First-principles data

Q: What does rev-vdW-DF2//r2SCAN+rVV10 give for the reaction O(surface) + H2S(g) → S(surface) + H2O(g) on initially bare α-quartz SiO2(0001), closed by siloxane bridges, after replacing 3.5 O per nm² by S (1.44 nm² cell) (remark: not checked against measurements)?
A: The mean reaction energy (from zero up to this coverage) is 1.21 eV and the mean reaction energy (from 2.8 per nm² up to this coverage) is 0.97 eV.

Task: estimate the rev-vdW-DF2 result for an ordered monolayer of the alkyne C8H6 (R-C≡CH → RCC* + ½ H2, R = phenyl) on bare Ta(110) substrate (2-molecule cell, 4.35 molecules/nm²) (remark: this kind of calculation missed its lab check; such tilts were far too large).
Answer: mean tilt of the tails from the surface normal 13.5 degrees

Q: What does RPBE ΔSCF on r2SCAN+rVV10 geometries give for a C atom (in C5H7O2; bonded to 3 H and C; one of 2 alike) of the adsorbed product of the step Cu(acac)2 → Cu(acac)* + acac* on adsorbate-free Rh(111) (θ = 1.01 nm⁻²) (remark: its lab check passed, but had no case like this; the product may have lower forms)?
A: The core-level C 1s binding energy (from the Fermi level, calibrated to one measured line) is 284.09 eV.

Task: estimate the rev-vdW-DF2 result for the reaction CH3Br* → CH3* + Br* on Al-terminated D023-ZrAl3(110) (remark: not checked against measurements).
Answer: reaction energy (each species adsorbed separately) -1.99 eV

Q: What does r²SCAN give for an O atom (bonded to 1 Ga and 3 Zn; 3.63 Å from the defect) at an O vacancy (charge 0; the missing O was bonded to 4 Zn; nearest metals Zn at 1.6 Å, Zn at 1.8 Å, Zn at 1.9 Å, Zn at 2.6 Å and Ga at 3.5 Å) in amorphous In-Ga-Zn oxide (In:Ga:Zn = 1:3:6) (remark: such values missed their lab check; a learned potential made the glass)?
A: The quadrupole coupling C_Q of ¹⁷O is 1.44 MHz and the field-gradient asymmetry η is 0.34.

Q: What does rev-vdW-DF2//r2SCAN+rVV10 give for the removal of one surface atom as SiH(g) on 4H-SiC(000-1) with one H per top C atom, after an uptake of 4.1 H nm⁻² (0.98 nm² surface cell) (remark: not checked against measurements; a rebuilt layer, which a real surface needn't reach; an upper bound; on the hexagonally stacked one of this polytype's two terraces)?
A: The removal energy (at the easiest site found, with any ligands taken from the surface) is 9.09 eV.

Task: estimate the HSE06 result for Si on B's site next to interstitial H in BN [F-43m] (charge +1, spin 1/2, about C3v symmetry, nucleus: N with 4 B at 1.56 to 1.60 Å and 1 H at 1.79 Å, 1.79 Å from the atom with the most spin, mean of 3 alike) (remark: this charge is never the stable one).
Answer: isotropic ¹⁴N hyperfine coupling a 18.3 MHz, axial ¹⁴N hyperfine coupling b (A∥ = a + 2b) 3.33 MHz, quadrupole coupling eQVzz/h of ¹⁴N -0.41 MHz, field-gradient asymmetry η 0.74, net spin on the atom (in its Voronoi cell) 0.054 electrons and net s spin on the atom (in its PAW sphere) 0.007 electrons

Task: estimate the r2SCAN+rVV10 result for the etch step Br2(g) → 2 Br (each on 1 Cu), with the surface's Cu-Cu formed, and Cu-Cu and Cu-Cu parted (Br2 breaking its Br-Br bond) on bare (111) surface of Cu<sub>2</sub>O (1.24 nm² surface cell) (remark: not checked against measurements; the surface is metastable, as it has a lower form).
Answer: reaction energy (from the separated reactants to the product) -3.97 eV

Q: What does r2SCAN+rVV10 give for the reaction Ga(PEt3)* + 3 F* → Ga vacancy + GaF3(PEt3)(g) at a top Ga atom (originally bonded to 5 F) on fivefold site of GaF<sub>3</sub>(01-12) (2.01 nm² surface cell) (remark: not checked against measurements; a state may be metastable)?
A: The desorption energy of the etch product is 5.36 eV.

Q: What does r2SCAN + one-dimensional multiphonon theory with HSE06 coupling give for Al on Ge's site in alpha-quartz GeO2 [P3121] (net spin 2 μB at charge +1 and 1 μB at charge 0, in a metastable form at charge 0) (remark: one charge would lose its carrier to a band; from an extrapolated curve; such values missed their lab check badly, and real capture can be far faster)?
A: The direct multiphonon capture cross-section at 300 K (hole capture at charge 0) is 1.2e-17 cm².

Q: What does rev-vdW-DF2 give for the reaction Hf(CH3O)(MeCp)2(CH3)(g) + SiH2Cl2(g) → HfSi(s) + 2 cyclo[C(CH2)CHCHCHCH](g) + HCHO(g) + H2(g) + CH4(g) + 2 HCl(g) (remark: this method missed its lab check, putting depositions too far uphill)?
A: The electronic reaction energy is 6.50 eV, the reaction free energy with each gas at 1 bar (200 °C) is 2.74 eV, the reaction free energy with each gas at 1 bar (300 °C) is 2.06 eV and the reaction free energy with each gas at 1 bar (400 °C) is 1.38 eV.

Q: What does r2SCAN ΔSCF on r2SCAN+rVV10 geometries give for a surface Si atom (bonded to 2 Co, and to 2 O of the adsorbate; 1.1 Å above the adsorbate-free surface's top heavy atom) beside reacted RuO4 (split into O3Ru (on Co and Si) and O (on Co and Si)) on bare CoSi<sub>2</sub>(111) slab whose topmost trilayer is Si–Co–Si (θ = 0.91 nm⁻²) (remark: its lab check passed, but had no case like this; other products may be lower)?
A: The core-level Si 2p3/2 binding energy (from the Fermi level, calibrated to one measured line) is 99.95 eV, the core-level Si 2p3/2 binding-energy shift (relative to the substrate's own line) is 0.56 eV, the initial-state part of the Si 2p3/2 shift (relative to the substrate's own line) is 0.10 eV and the final-state (screening) part of the Si 2p3/2 shift (relative to the substrate's own line) is 0.46 eV.

Task: estimate the PW6B95-D3(BJ)//ωB97X-D3(BJ) result for the gas-phase exchange reaction Ti(N(CH<sub>3</sub>)<sub>2</sub>)4 + BCl<sub>3</sub> → Ti(N(CH<sub>3</sub>)<sub>2</sub>)3Cl + BCl<sub>2</sub>N(CH<sub>3</sub>)<sub>2</sub> (remark: not checked against measurements).
Answer: activation enthalpy at 298 K (from separated reactants, singlet path) -118.6 kJ/mol

Task: estimate the HISS result for H_i in a-In-Sn-Zn-O (In:Sn:Zn = 4:1:1) (Fermi energy at E<sub>C</sub>, chemical potential set by ½H<sub>2</sub>) (remark: a learned potential made the glass; not checked against measurements).
Answer: standard deviation over samples of the formation energy at the most stable site (charge +1) 0.25 eV and standard deviation over samples of the formation energy at the most stable site (charge -1, counting only the hydride at -1) 0.20 eV

Task: estimate the optB88-vdW on rev-vdW-DF2 geometries result for an ordered monolayer of the thiol C6H6S (R-SH → RS* + H*, R = phenyl, H* on a surface anion) on bare rutile SnO<sub>2</sub>(110) (remark: this kind of calculation missed its lab check; sensitive to the slab's thickness).
Answer: packing density with the lowest energy per molecule (out of 2.33, 3.11 and 4.66) 2.33 molecules/nm²

Q: What does HSE06 give for a pair made of substitutional S on the N site and substitutional C on the N site in wurtzite aluminum nitride (charge +1, spin 1/2, about Cs symmetry, nucleus: N with 4 Al at 1.87 to 1.90 Å, 3.07 Å from the atom with the most spin, mean of 2 alike)?
A: The principal ¹⁴N hyperfine value (smallest in size) is 2.88 MHz, the principal ¹⁴N hyperfine value (middle in size) is 2.91 MHz, the principal ¹⁴N hyperfine value (largest in size) is 9.86 MHz and the core-polarization part of the isotropic ¹⁴N hyperfine coupling is -2.14 MHz.

Task: estimate the HSE06 result for a normal Ge–Ge bond carrying 2 additional F atoms close to the interface of Ge(001) with nitrided GeO<sub>2</sub> (at a depth of 1.1 Å in the Ge from interface 2) (remark: one site in one model; a metastable level; includes a wider rearrangement of the stack; this method missed its lab check).
Answer: transition level above valence band of Ge (+2/+1) 0.48 eV

Q: What does RPBE//rev-vdW-DF2 give for the reaction Ru(EtCp)(dmpd)* → Ru(CH3C(CH2)CHC(CH2)CH2)(EtCp)* + H* on Ru(10-15) precovered with 5.9 NH per nm² (1.69 nm² cell, dmpd: 2,4-dimethylpentadienyl) (remark: the barrier may be far too high, as the path may not begin at the reactant's lowest pose; the layer rearranges into a higher form than its reference, and a lower one may exist; the search may have missed a lower arrangement of the layer)?
A: The energy of the transition state relative to the gas-phase reactant is 2.66 eV.

Q: What does optB88-vdW//rev-vdW-DF2 give for the cleavage of CH<sub>3</sub>CH(CH<sub>3</sub>)OH* into CH<sub>3</sub>CH(CH<sub>2</sub>)OH* and H* on the (111) face of iridium predosed with 2.5 Me-amd per square nanometre (1.61 nm² cell, Me-amd: N,N'-dimethylacetamidinate) (remark: the same calculation in rev-vdW-DF2 missed its lab check on clean surfaces' barriers)?
A: The activation barrier from the adsorbed reactant is 1.16 eV.

Task: estimate the harmonic transition-state theory on optB88-vdW//rev-vdW-DF2 result for adsorbed SiBr<sub>2</sub>CH<sub>3</sub> splitting into adsorbed CH<sub>3</sub> and SiBr<sub>2</sub> on tetragonal MoSi<sub>2</sub>(110) with Mo/Si termination (remark: the same calculation in rev-vdW-DF2 missed its lab check on barriers).
Answer: log10 of the forward rate constant in s⁻¹ (200 °C) -3.9, log10 of the forward rate constant in s⁻¹ (300 °C) -1.1, log10 of the forward rate constant in s⁻¹ (400 °C) 0.9 and log10 of the backward rate constant in s⁻¹ (300 °C, per site at unit coverages) 3.7

Q: What does ωB97M-V/SMD//B3LYP-D4 give for Si-Cl bond cleavage in Si(SiH<sub>3</sub>)<sub>3</sub>-Cl (cluster model of halogen-etched Si) by aqueous OH⁻ (3 more waters included explicitly, 1 mol dm⁻³ etchant, proceeds directly with no adduct) (remark: this method missed its lab check)?
A: The Gibbs energy barrier at 25 °C (largest rise from the reactants or any minimum reached first) is 34.1 kJ/mol, the log10 of the Eyring rate per bond in s⁻¹ (25 °C, 1 mol/L of etchant) is 6.8 and the log10 of the second-order Eyring rate constant per bond in L mol⁻¹ s⁻¹ (25 °C, dilute limit) is 6.8.

Q: What does PBEsol ΔSCF on r2SCAN+rVV10 geometries give for a surface Hf atom (bonded to 5 O and N, and to O of the adsorbate; 1.2 Å below the adsorbate-free surface's top heavy atom) beside adsorbed atomic O on aminated m-HfO<sub>2</sub>(001) with 3.8 bridging NH<sub>2</sub>/nm² and 3.8 bridging OH/nm² (θ = 0.95 nm⁻²) (remark: its lab check passed, but had no case like this; the surface is metastable, as it has a lower form; its calibration, in a metal, may not carry over; at best metastable, as a reacted form is lower; a bond of the surface opens; less sure for a transition metal in a compound)?
A: The core-level Hf 4f7/2 binding energy (from the vacuum level of the adsorbate-free surface, calibrated to one measured line) is 20.10 eV.

Task: estimate the r2SCAN+rVV10 result for the band of the Ga-Cl stretch of Cl bonded to Ga (one mode per cell) at the reacting site after the step HfCl4 → HfCl3* + Cl* on bare GaN(10-10) surface (cell area 1.0 nm²) (remark: the product may have lower forms; less sure, as it couples to atoms that were held).
Answer: harmonic wavenumber 375 cm-1

Task: estimate the DD-RSH-CAM result for substitutional Cu on the Hf site in HZO [Cmmm] (remark: not converged with the cell's size; less sure for a partly filled d or f shell; this method missed its lab check).
Answer: transition level above valence band (0/-2) 1.61 eV and transition level below conduction band (0/-2) 4.91 eV

Task: estimate the r2SCAN+rVV10 result for the reaction Si-O + H2 → Si-H + H-O of one molecule with one Si-O bond in non-crystalline Hf<sub>2</sub>Si<sub>2</sub>O<sub>5</sub>N<sub>2</sub> (at one 1.59 Å bond picked as typical, with the attacked Si bonded to 2 O and 2 N, and the leaving O to 1 Si and 1 Hf at an angle of 171° to the bond) (remark: a learned potential made the glass).
Answer: zero-point correction to the energy of the molecule beside the bond before it reacts (relative to the free gas and the empty glass) 0.09 eV

Task: estimate the r2SCAN ΔSCF on r2SCAN+rVV10 geometries result for a surface O atom (bonded to H and 2 La, and to Al of the adsorbate; 0.2 Å above the adsorbate-free surface's top heavy atom) beside the adsorbed product of the step O-H* + AlMe3 → O-AlMe2* + CH4 on hydroxylated (0001) surface of hexagonal La<sub>2</sub>O<sub>3</sub> with 10.0 OH groups per nm² (θ = 0.83 nm⁻²) (remark: its lab check passed, but had no case like this; one of several forms of this termination; the surface is metastable, as it has a lower form; the substrate's O line converged slowly; the product may have lower forms).
Answer: initial-state part of the O 1s shift (relative to the substrate's own line) 1.72 eV

Task: estimate the HSE06 on r2SCAN geometries result for an In atom (bonded to 6 O; 2.66 Å from the defect) at an O vacancy with one H 3.7 Å away (charge -1; as H on metal; the missing O was bonded to 2 In and 2 Zn; the metals nearest to the vacant site are Zn at 1.8 Å, In at 2.0 Å, Zn at 2.3 Å, In at 2.7 Å and In at 3.4 Å) in a-InGaZnO (In:Ga:Zn = 5:1:6) (remark: such values missed their lab check, which had only other elements; a learned potential made the glass; it may ionize in a larger cell; metals trap two of the electrons, and in HSE06 such forms are almost never as stable as charge +1).
Answer: quadrupole coupling C_Q of ¹¹⁵In 237 MHz

Q: What does G0W0@ωB97X-D3(BJ)//ωB97X-D3(BJ) give for gaseous SiF2(OH) (name: difluoro(hydroxo)silicon) (remark: not checked against measurements)?
A: The binding energy of occupied level 13 (counted from the highest, with levels of like energy grouped) is 37.6 eV and the binding energy of occupied level 14 (counted from the highest, with levels of like energy grouped) is 38.1 eV.

Q: What does r2SCAN ΔSCF on r2SCAN+rVV10 geometries give for an N atom (in N2; bonded to N) of reacted N2O (split into N2 (on Pt) and O (on Pt)) on adsorbate-free Pt(111) (θ = 0.94 nm⁻²) (remark: other products may be lower)?
A: The core-level N 1s binding energy (from the Fermi level, calibrated to one measured line) is 399.39 eV.

Task: estimate the PBEsol result for He interstitial migration in theta-alumina (path: the lowest for long-range travel along one line, charge 0) (remark: not checked against measurements).
Answer: migration barrier 0.79 eV, migration volume (positive if pressure raises the barrier) 2.4 Å³, slope of the migration barrier with tensile biaxial strain in the (001) plane -61 meV/% and slope of the migration barrier with tensile strain under uniaxial stress along [100] -18 meV/%

Task: estimate the rev-vdW-DF2 result for AlH2(iPr-amd) adsorbed on Al/Cu-terminated θ-CuAl2(101) (iPr-amd: N,N'-diisopropylacetamidinate).
Answer: shortest bond from adsorbate Al to surface Cu 2.42 Å, shortest bond from adsorbate Al to surface Al 2.87 Å, shortest bond from adsorbate N to surface Al 2.13 Å, shortest bond from adsorbate H to surface Cu 1.70 Å, shortest bond from adsorbate H to surface Al 1.88 Å and Al-C bond length within the adsorbate 2.42 Å

Task: estimate the r²SCAN result for V on Hf's site at the I2 stacking fault on (0001) in Hf [P63/mmc].
Answer: magnetic moment of V (on the site nearest the fault plane) 2.29 μB and magnetic moment of V (far from the fault) 2.26 μB